Calculated properties

With RPA@r2SCAN, we obtain for Nb$_2$CN [Imm2] an alloy formation enthalpy from the P$\bar{6}$m2 parent compounds NbN and NbC of -26.24 meV per atom.